Simulation summary

| compound | symmetry | theory | result |
|---|---|---|---|
| Cu2CdSiS4 | I-42m | r²SCAN | hydrostatic piezoelectric coefficient 0.0 pC/N; largest piezoelectric shear coefficient 7.7 pC/N; largest coupling of a shear thickness vibration 2.7 %; sensing figure of a clamped film 3.7 GV/m |
| Sr3CaN2Cl2 | Cm | r²SCAN | hydrostatic piezoelectric coefficient 1.3 pC/N; largest piezoelectric shear coefficient 3.39 pC/N; largest coupling of a shear thickness vibration 0.2 % |
| Mg3ZnTe4 | P-43m | r2SCAN+rVV10 | hydrostatic piezoelectric coefficient 0.0 pC/N; largest piezoelectric shear coefficient 4.94 pC/N; largest coupling of a shear thickness vibration 0.7 % |
| defect chalcopyrite ZnGa2Te4 | I-4 | r²SCAN | hydrostatic piezoelectric coefficient 0.0 pC/N; largest piezoelectric shear coefficient 1.9 pC/N; largest coupling of a shear thickness vibration 0.1 % |
| Cs2TeS2 | Cmc21 | r2SCAN+rVV10 | hydrostatic piezoelectric coefficient 14.9 pC/N; least principal strain coefficient in a field along the polar axis -3.9 pC/N; largest piezoelectric shear coefficient 22.6 pC/N; largest coupling of a shear thickness vibration 6.1 % |
| Li2HgSiO4 | I-42m | r²SCAN | hydrostatic piezoelectric coefficient 0.0 pC/N; largest piezoelectric shear coefficient 10.7 pC/N; largest coupling of a shear thickness vibration 7.64 % |
| InAl2N3 | Cmc2_1 | r²SCAN | hydrostatic piezoelectric coefficient 0.7 pC/N; least principal strain coefficient in a field along the polar axis -2.7 pC/N; largest piezoelectric shear coefficient 7.6 pC/N; largest coupling of a shear thickness vibration 6.7 % |